Simulation summary

LDA predicts that ordered CoNiAs1.5P0.5 (#25) has a volume per atom of 13 A^3/atom.